Calculated properties

Crystal  Symmetry  Case  Theory  Remark  Result  measured
InAl$_3$N$_2$As$_2$  P$\bar{4}$m2  -  PET-OMAD-S (machine-learned potential)  -  arithmetic mean of the Voigt and Reuss shear moduli 39.09 GPa; Young's modulus (Voigt–Reuss–Hill average) 104.7 GPa; second-order elastic constant C$_{11}$ 165.5 GPa; second-order elastic constant C$_{12}$ 88.76 GPa; second-order elastic constant C$_{13}$ 90.46 GPa; second-order elastic constant C$_{33}$ 119.7 GPa  -
HgCdSe2  R3m  -  Stillinger-Weber (force field)  -  arithmetic mean of the Voigt and Reuss shear moduli 24.60 GPa; Young's modulus (Voigt–Reuss–Hill average) 63.84 GPa; second-order elastic constant C$_{11}$ 88.22 GPa; second-order elastic constant C$_{12}$ 36.14 GPa; second-order elastic constant C$_{13}$ 33.36 GPa; second-order elastic constant C$_{33}$ 91.07 GPa  -
half-Heusler TiNiSn  -  -  DFT-PBEsol  -  arithmetic mean of the Voigt and Reuss shear moduli 73.82 GPa; Young's modulus (Voigt–Reuss–Hill average) 187.9 GPa; second-order elastic constant C$_{11}$ 243.7 GPa; second-order elastic constant C$_{12}$ 85.05 GPa; second-order elastic constant C$_{44}$ 70.36 GPa  shear modulus = 67.5 GPa (half-Heusler, isotropic polycrystal, printed as c44, RUS), Young's modulus = 171.6 GPa (half-Heusler, polycrystal, hot-pressed, RUS)
CuAu-ordered AlGaAs$_2$  -  -  DFT-PBEsol  -  arithmetic mean of the Voigt and Reuss shear moduli 40.91 GPa; Young's modulus (Voigt–Reuss–Hill average) 102.9 GPa; maximum phonon frequency at Γ (simulation cell) 367.6 cm⁻¹; mixing energy relative to GaAs and AlAs in the F$\bar{4}$3m structure 4.447 meV atom⁻¹; VRH Poisson's ratio 0.258; longitudinal sound speed in the polycrystalline material 5.285 km s⁻¹  -
In$_3$GaSb$_4$  P$\bar{4}$3m  -  DFT-PBEsol  -  arithmetic mean of the Voigt and Reuss shear moduli 22.19 GPa; Young's modulus (Voigt–Reuss–Hill average) 57.12 GPa; maximum phonon frequency at Γ (simulation cell) 193.9 cm⁻¹; mixing energy relative to GaSb and InSb in the F$\bar{4}$3m structure 10.19 meV atom⁻¹; VRH Poisson's ratio 0.287; H$_V$ (empirical estimate) 3.350 GPa  -
CsCl-type RuTi  -  -  PET-MAD-S 1.6 (machine-learned potential)  -  arithmetic mean of the Voigt and Reuss shear moduli 102.9 GPa; Young's modulus (Voigt–Reuss–Hill average) 256.1 GPa; second-order elastic constant C$_{11}$ 390.6 GPa; second-order elastic constant C$_{12}$ 55.44 GPa; second-order elastic constant C$_{44}$ 73.41 GPa; VRH Poisson's ratio 0.245  -
In2AlSb3  P3m1  -  PET-OMAD-S (machine-learned potential)  -  arithmetic mean of the Voigt and Reuss shear moduli 24.07 GPa; Young's modulus (Voigt–Reuss–Hill average) 61.41 GPa; second-order elastic constant C$_{11}$ 81.66 GPa; second-order elastic constant C$_{12}$ 28.90 GPa; second-order elastic constant C$_{13}$ 25.33 GPa; second-order elastic constant C$_{33}$ 88.75 GPa  -
B$_2$NP  P3m1  +5.4% shear, axes [11$\bar{2}$0] and [1$\bar{1}$00]  DFT-PBEsol  -  arithmetic mean of the Voigt and Reuss shear moduli 175.1 GPa; Young's modulus (Voigt–Reuss–Hill average) 411.7 GPa; E(ε) − E(0) 14.49 meV atom⁻¹; σ$_{shear}$ 9.611 GPa; VRH Poisson's ratio 0.176; longitudinal sound speed in the polycrystalline material 11.82 km s⁻¹  -
InBSb2  P-4m2  -  PET-OMAD-S (machine-learned potential)  -  arithmetic mean of the Voigt and Reuss shear moduli 26.99 GPa; Young's modulus (Voigt–Reuss–Hill average) 70.70 GPa; second-order elastic constant C$_{11}$ 84.01 GPa; second-order elastic constant C$_{12}$ 42.08 GPa; second-order elastic constant C$_{13}$ 51.91 GPa; second-order elastic constant C$_{33}$ 105.1 GPa  -
BaPd  Cmcm  -  PET-OMAD-S (machine-learned potential)  -  arithmetic mean of the Voigt and Reuss shear moduli 13.90 GPa; Young's modulus (Voigt–Reuss–Hill average) 36.60 GPa; VRH Poisson's ratio 0.317; longitudinal sound speed in the polycrystalline material 2.731 km s⁻¹; v$_t$ (polycrystal) 1.415 km s⁻¹; Debye characteristic temperature from elastic data 153.2 K  -
half-Heusler LiZnAs  F-43m  -  PET-OMAD-S (machine-learned potential)  -  arithmetic mean of the Voigt and Reuss shear moduli 41.48 GPa; Young's modulus (Voigt–Reuss–Hill average) 100.3 GPa; second-order elastic constant C$_{11}$ 103.3 GPa; second-order elastic constant C$_{12}$ 34.75 GPa; second-order elastic constant C$_{44}$ 47.11 GPa; VRH Poisson's ratio 0.210  -
TiCuAl2  P4/mmm  -  EAM (force field)  doubtful: it relaxed to a cell whose proportions differ from the given one's by over 8%  arithmetic mean of the Voigt and Reuss shear moduli 35.58 GPa; Young's modulus (Voigt–Reuss–Hill average) 92.70 GPa; second-order elastic constant C$_{11}$ 110.8 GPa; second-order elastic constant C$_{12}$ 74.99 GPa; second-order elastic constant C$_{13}$ 59.97 GPa; second-order elastic constant C$_{33}$ 98.63 GPa  -
O3-NaCoO$_2$  -  -  PET-OMAD-S (machine-learned potential)  -  arithmetic mean of the Voigt and Reuss shear moduli 84.73 GPa; Young's modulus (Voigt–Reuss–Hill average) 214.3 GPa; second-order elastic constant C$_{11}$ 311.6 GPa; second-order elastic constant C$_{12}$ 95.73 GPa; second-order elastic constant C$_{13}$ 90.36 GPa; second-order elastic constant C$_{33}$ 213.4 GPa  -
Cs$_2$PtI$_6$  Fm$\bar{3}$m  -  optB88-vdW  -  arithmetic mean of the Voigt and Reuss shear moduli 7.14 GPa; Young's modulus (Voigt–Reuss–Hill average) 18.31 GPa; second-order elastic constant C$_{11}$ 19.96 GPa; second-order elastic constant C$_{12}$ 10.99 GPa; second-order elastic constant C$_{44}$ 9.76 GPa  -
TaNb$_2$CN$_2$  P3m1  -  PET-MAD-S 1.6 (machine-learned potential)  -  arithmetic mean of the Voigt and Reuss shear moduli 185.0 GPa; Young's modulus (Voigt–Reuss–Hill average) 449.4 GPa; second-order elastic constant C$_{11}$ 504.5 GPa; second-order elastic constant C$_{12}$ 133.5 GPa; second-order elastic constant C$_{13}$ 110.1 GPa; second-order elastic constant C$_{33}$ 659.1 GPa  -
cubic CdF$_2$  -  -  optB88-vdW  -  arithmetic mean of the Voigt and Reuss shear moduli 25.58 GPa; Young's modulus (Voigt–Reuss–Hill average) 70.59 GPa; second-order elastic constant C$_{11}$ 167.2 GPa; second-order elastic constant C$_{12}$ 63.05 GPa; second-order elastic constant C$_{44}$ 15.20 GPa  shear modulus = 33 GPa, C11 = 186 GPa (fluorite, single crystal, 300 K, ultrasonic), C12 = 66.2 GPa (fluorite, single crystal, 295 K), C44 = 22 GPa (fluorite, single crystal, 295 K)